DFT results

Calculations on GaEt3 adsorbed on hydroxylated monoclinic HfO2(001), with 7.6 bridging OH per nm² (coverage 0.95 × 10¹⁴ cm⁻², molecular state) with r2SCAN+rVV10 yield a deformation energy of the surface of 0.26 eV, a deformation energy of the adsorbate of 0.41 eV, an interaction energy of the deformed adsorbate and surface of -2.05 eV and a nonlocal dispersion term of the adsorption energy of -0.66 eV.